NdMnSbO in P4/nmm by HSE06 (remark: 4f levels left out) -> calculated energy gap 1.1 eV
Be3Te8SeO16F12 in P1 by HSE06+D3 -> calculated energy gap 4.3 eV
Al4As2Se3 in Cc by r²SCAN+rVV10 -> calculated energy gap 1.9 eV
Ca3IrO6 in P21/c by HSE06 -> calculated energy gap 1.8 eV
molybdenum monoxide (MoO) in Pm-3m by r2SCAN -> calculated energy gap 0.0 eV
Sb4As2Te3 in Cm, NM calculation by r²SCAN+rVV10 -> calculated energy gap 0.0 eV
Remeika phase Ca3Rh4Sn13 by r2SCAN -> calculated energy gap 0.0 eV [experimental value: band gap 0 eV (ternary stannide, a metal, no gap)]
LaRhB in P213 by r2SCAN -> calculated energy gap 0.0 eV
Sr2Cu2IrO5 in I4/mmm by r2SCAN -> calculated energy gap 0.0 eV
BaWSe4 in Pnma by HSE06 -> calculated energy gap 1.4 eV
LiAlSiSe4 in I-4 by HSEsol -> calculated energy gap 3.8 eV
CuGa2VN4 in P2221 by r2SCAN -> calculated energy gap 0.1 eV
Bi2RuO5 in Immm by r²SCAN+rVV10 -> calculated energy gap 0.7 eV
LaTiAs2 in P2/m by r²SCAN+rVV10 -> calculated energy gap 0.0 eV
Na3FeSc2Ir2O9 in P-6m2 by HSE06 -> calculated energy gap 0.9 eV
Cs2MnCl7 in I4/mmm by HSE06 -> calculated energy gap 2.8 eV
SiP2O7 in Pa-3 by r2SCAN -> calculated energy gap 6.7 eV
RbRaAs in P63/mmc by HSE06 -> calculated energy gap 0.9 eV
iron disilicide (FeSi2) in Pnma by r2SCAN -> calculated energy gap 0.4 eV [experimental value: FeSi2 (β, Cmce): band gap 0.85 eV (direct)]
Mn2Sc2S5 in C2/m by r²SCAN+rVV10 -> calculated energy gap 0.8 eV
LiCoCr4S8 in F-43m by r2SCAN -> calculated energy gap 0.0 eV
K2MgH4 in I4/mmm by HSE06 -> calculated energy gap 4.5 eV
NiCr3O6 in R3 by HSE06 -> calculated energy gap 1.8 eV
ScClF6 in Cmcm by r2SCAN -> calculated energy gap 3.9 eV
(O2)Te16O32F30 in P1 by HSE06 -> calculated energy gap 2.8 eV
NiPtGeO5 in P1 by r²SCAN+U -> calculated energy gap 1.8 eV
NbFeNiAs in R3m by r²SCAN+rVV10 -> calculated energy gap 0.0 eV
GeSb2O7 in C2/c by r²SCAN+rVV10 -> calculated energy gap 1.6 eV
MnAuNbS4 in P2/m by r²SCAN+rVV10 -> calculated energy gap 0.0 eV
TiTa3C in Amm2 by r2SCAN -> calculated energy gap 0.0 eV
(H3O)2KV3(HF)6F18 in R-3 by HSE06 -> calculated energy gap 5.2 eV
BaZnTi2N4 in P213 by r²SCAN+rVV10 -> calculated energy gap 2.5 eV